Simulation summary

r²SCAN run on trigonal Li4 O6 Rb2 U1 (space group P-3m1) finished: volume = 14.0 Å³/atom
r²SCAN run on tetragonal Co2 Y1 (space group I41/amd) finished: density = 6.58 g/cm³, energy above competing phases = 80 meV/atom, cohesive energy = 4.58 eV/atom, states at Fermi level = 0.73 per eV per atom
HSE06 run on rhombohedral Li2 O6 Si1 Te1 (space group R3) finished: calculated band gap = 4.42 eV
r2SCAN+rVV10 run on orthorhombic Cl1 Te1 Y1 (space group Pmmn) finished: density = 4.24 g/cm³, energy above competing phases = 40 meV/atom, cohesive energy = 4.81 eV/atom
r²SCAN run on MnZnSn2As4 (space group I-4) finished: formation energy = -0.24 eV/atom
PBE run on orthorhombic Li2 O4 Sb1 (space group Imma) finished: density = 4.20 g/cm³, energy above competing phases = 170 meV/atom, cohesive energy = 4.10 eV/atom, states at Fermi level = 0.28 per eV per atom
r2SCAN+rVV10 run on cubic Al1 Fe1 Ru2 (space group Fm-3m) finished: magnetic moment = 0.00 μB/atom
r²SCAN run on tetragonal Lu2 O8 Se1 Zr1 (space group I-4) finished: magnetic moment = 0.00 μB/atom